TiAlN2 (space group No. 141), ruthenium diffusion by exchange with a vacancy, ordered compound, not a random alloy, X_N–V_N pair (X = migrating atom) by PBEsol on r2SCAN geometries (remark: the same calculation in r2SCAN missed its lab check; a lower path may be missing) → activation energy for diffusion with a frozen-in vacancy concentration 2.38 eV
RuF(OH)(H2O)4⁺ (aq), S = 1/2 state in an octahedral environment by ωB97M-V/SMD//B3LYP-D4 with no outer waters → highest occupied orbital eigenvalue ε_H -9.278 eV, energy of the lowest unoccupied molecular orbital (which may be diffuse) -0.290 eV, gas-to-solution transfer energy (continuum solvent model) -418.7 kJ mol⁻¹, dipole moment (origin at the center of mass) 12.35 D
θ-Al2O3, aluminum–oxygen divacancy (VAl–VO), charge -2, spin 1/2, on the Al site with 4 O at a mean 1.77 Å and the O site with 3 Al at a mean 1.83 Å, about Cs symmetry, nucleus: Al with 6 O at 1.81 to 2.08 Å, part of the defect, 7.49 Å from the atom with the most spin by DD-PBE0 on HSE06 geometries → aluminum-27 nuclear quadrupole coupling eQV_zz/h -12.1 MHz, atomic spin population (Voronoi partitioning) 0.000 electrons
SiPh(OMe)3 adsorbed on bare α-MoO3(010), adsorbed as the whole molecule, 0.77 per square nanometre by RPBE-D3//r2SCAN+rVV10 (remark: not checked against measurements) → adsorption energy E_ads (negative = exothermic) -0.59 eV
H3O⁺-mediated hydrolytic rupture of the Nb–N bond of the oxidized niobium nitride surface model NbO(OH)2-NHNbO(OH)2 in aqueous acid, hydrolysis reaction, 3 additional explicit waters, etchant concentration 1 mol/L by ωB97M-V/C-PCM//B3LYP-D4 (remark: this method missed its lab check; rough, as its top isn't a saddle; the metal has fewer neighbors than in many solids, so may react far more easily than its film; the metal may hold too few waters; ωB97M-V's barriers on metals are below measured ones; forms with a further bridge, which can be much lower, were left out) → activation free energy at 25 °C (largest rise from the reactants or any earlier minimum) 38.6 kJ mol⁻¹, lg(k/s⁻¹) per bond from Eyring theory at 25 °C and c(etchant) = 1 mol/L 6.0
monoclinic HfO2 (space group No. 14), hydrogen interstitial defect adjacent to a nitrogen interstitial defect (H_i–N_i), charge state +1, total spin 1/2, approximate point group C1 by hybrid DFT (HSE06) (remark: this charge is never the stable one) → integrated spin density summed over all H sites 0.04 electrons, integrated spin density summed over all Hf sites 0.00 electrons, integrated spin density summed over all N sites 0.63 electrons, integrated spin density summed over all O sites 0.33 electrons
the reaction cyclo[CH(SiH)CHCHCHCH]* → cyclo[CH(Si)CHCHCHCH]* + H* on Si-terminated C49-TiSi2(021) (axes a < c < b) by rev-vdW-DF2 (remark: this method missed its lab check) → reaction barrier measured from the adsorbed reactant 0.62 eV
quartz (SiO2) (space group No. 154), oxygen–silicon divacancy (VO–VSi), charge state 0 by DFT (r2SCAN) (remark: such values missed their lab check; the pair came apart as it relaxed) → O 1s binding energy shift relative to defect-free bulk in the initial-state approximation (single atom 3.2 Å from the defect centre) 0.04 eV, O 1s binding energy shift relative to defect-free bulk in the initial-state approximation (single atom 3.6 Å from the defect centre) -0.09 eV, O 1s binding energy shift relative to defect-free bulk in the initial-state approximation (single atom 3.7 Å from the defect centre) 0.27 eV, O 1s binding energy shift relative to defect-free bulk in the initial-state approximation (single atom 5.0 Å from the defect centre) 0.02 eV, O 1s binding energy shift from the defect-free crystal in the initial-state approximation, for one atom 5.1 Å from the defect centre (lower value of 2 site types at this distance) -0.08 eV, initial-state ΔE_B(O 1s) w.r.t. perfect crystal (one atom at r = 5.1 Å from defect center, higher-valued of 2 site types at this r) 0.14 eV
a-In–Ga–Zn–O with cation ratio In:Ga:Zn = 1:1:4, Ga atom (bonded to 5 O; 2.98 Å from the defect) at interstitial H (charge -1; as a hydroxyl; nearest metals Zn at 2.5 Å, In at 2.5 Å, Zn at 2.6 Å, Zn at 2.6 Å and In at 2.7 Å) by HSE06 on r2SCAN geometries (remark: such values missed their lab check; a learned potential made the glass; it may ionize in a larger cell; metals trap two of the electrons, and in HSE06 such forms are almost never as stable as charge +1; includes a lasting rearrangement of the glass; the sign means little, as η is near 1) → ⁷¹Ga quadrupolar coupling constant C_Q -22.1 MHz
P42/nmc tetragonal Hf0.5Zr0.5O2, Lu on 12.5% of cation sites, compensating O vacancies on 3.12% of O sites, 0 GPa, Hf14Zr14Lu4O62 quasirandom supercell, single configuration by r2SCAN+rVV10 (remark: this method missed its lab check) → total energy difference with respect to the polar Pca2_1 polymorph -8.9 meV per formula unit
bare Co(0001) slab, reaction MoCl5 → MoCl4* + Cl* at a full inhibitor layer of acetylacetone (enol) (bound by Hacac → C5H7O2* + ½ H2; 2.7 per nm²), less one molecule per cell,, surface cell area 1.47 nm², p = 10 Pa by transition-state theory on r2SCAN+rVV10 (remark: not checked against measurements; with estimated vibrations) → Arrhenius activation energy of the surface reaction starting from the adsorbed state at 400 °C 0.57 eV, log10 of the prefactor of the reaction from the adsorbed state in s⁻¹ at 400 °C 13.2, decadic logarithm of the rate coefficient in s⁻¹ for reaction out of the adsorbed state at 400 °C 8.9, log10(k_rev/s⁻¹) at 400 °C 11.2, lg(r_f / s⁻¹) per site, reverse reaction excluded, T = 400 °C 4.1
TiSi (space group No. 62), freestanding [010]-oriented nanowire, 0.85 nm in diameter,, 14-atom Ti7Si7 repeat unit by PBEsol on rescaled r2SCAN geometries → DOS at E_F 0.790 states/(eV atom)
a-In–Ga–Zn–O with cation ratio In:Ga:Zn = 2:1:1, O atom (bonded to 2 In, 1 Ga and 1 Zn; to 2 In and 1 Ga without the defect; 2.13 Å from the defect) at an O vacancy (charge 0; the missing O was bonded to 3 In and 1 Ga; nearest metals In at 1.5 Å, In at 1.9 Å, Ga at 2.4 Å, In at 2.8 Å and Zn at 3.2 Å) by DFT (r2SCAN) (remark: not checked against measurements; a learned potential made the glass; includes a lasting rearrangement of the glass; with the core hole its sign may differ) → initial-state O 1s core-level shift (CLS) from the mean O binding energy in the defect-free film 0.35 eV, ΔE_B(O 1s, initial state) with respect to the same site in the defect-free cell 0.41 eV
a stack of HfO2 on GaN(0001), interface 1, the Ga face, (0001), of GaN against HfO2 by hybrid DFT (HSE06) (remark: one small model of the interface; this method missed its lab check) → hole barrier from GaN into amorphous HfO2 (VBM of GaN minus VBM of amorphous HfO2) 1.05 eV, electron barrier height from the GaN CBM to the amorphous HfO2 CBM 1.30 eV
intermediate in the aqueous cleavage of the Ge-Ge bond of GeH(OH)2-GeH3 (a cluster model of germanium) by water, 3 further explicit waters, in pure water, direct path with no adduct; at this point: with the bond broken and a new group on the center by ωB97M-V/SMD//B3LYP-D4 → IAO net charge q(Ge) of the central atom 1.49 e, IAO charge on the leaving Ge -0.34 e
free-standing (211) slab of antipolar orthorhombic (Pbca) ZrO2 with 5 cation layers, planes indexed using lattice constants 10.1, 5.3, 5.1 Å, after adsorption of 4 H2O on each face of the 91 Å² cell by r2SCAN+rVV10 (remark: not checked against measurements) → bond length averaged over cation layer 1 as counted from each of the two surfaces 2.157 Å, bond length averaged over cation layer 2 as counted from each of the two surfaces 2.151 Å, bond length averaged over cation layer 3 as counted from each of the two surfaces 2.150 Å